amorphous InGaZnO4 of low density (5.53 g/cm³), O atom (bonded to 1 In, 1 Ga and 1 Zn; 3.87 Å from the defect) at interstitial H (charge -1; as H on metal; nearest metals In at 1.7 Å, Ga at 2.9 Å, In at 2.9 Å, Ga at 3.4 Å and Ga at 3.5 Å); r2SCAN (remark: not checked against measurements; a learned potential made the glass; usually not the lowest form at this charge; includes a lasting rearrangement of the glass; without the cell's charged background, about 0.2 eV higher per unit of positive charge; with the core hole its sign may differ); O 1s XPS binding energy shift (initial-state approximation) referenced to the mean of all O sites in the defect-free film -0.18 eV; initial-state chemical shift of the O 1s XPS binding energy from the same atom's defect-free value 0.22 eV
a-Ga2O3, O atom (bonded to 3 Ga; 2.27 Å from the defect) at an O vacancy (charge +2; the missing O was bonded to 3 Ga; nearest metals Ga at 1.7 Å, Ga at 2.0 Å, Ga at 2.0 Å, Ga at 3.0 Å and Ga at 3.5 Å); r2SCAN (remark: not checked against measurements; a learned potential made the glass; includes a lasting rearrangement of the glass; without the cell's charged background, about 0.2 eV higher per unit of positive charge; with the core hole its sign may differ); O 1s XPS binding energy shift (initial-state approximation) referenced to the mean of all O sites in the defect-free film 1.01 eV; initial-state chemical shift of the O 1s XPS binding energy from the same atom's defect-free value 0.44 eV